Formula	Space group	System	Theory	Remark	Electron effective mass m* [m0]
InGaV₂O₈	P2, no. 3	-	r2SCAN meta-GGA	-	2.20
LaAuS₂	C2/m, no. 12	-	mTASK	-	0.41
Rb₂KRhCl₆	P-3m1, no. 164	-	r2SCAN meta-GGA	doubtful	1.59
Al6PAs5	R3	-	DFT (PBEsol)	doubtful	0.30
Sc₂BiSbTe₆	Pm, no. 6	-	r2SCAN+D3(BJ)	doubtful	0.89
K₄IBrCl₂F₄	Amm2, no. 38	-	DFT (PBEsol)	-	1.11
Cu₂CdSiS₂Se₂	Fmm2, no. 42	-	r2SCAN meta-GGA	-	0.17
LaCO₃F	P-62m, no. 189	-	r2SCAN meta-GGA	doubtful	8.30
Rb₄Mg₂IClBr₆	C2/m, no. 12	-	DFT (PBEsol)	-	0.35
La₄SnPbO₁₀	P2/m, no. 10	-	DFT-LDA	-	0.40
K₂Sn₄Se₅S₃	P1, no. 1	-	r2SCAN meta-GGA	-	0.64
SnSSe	C2/m, no. 12	nanosheet, 2 layers	HSE06+D3	-	0.33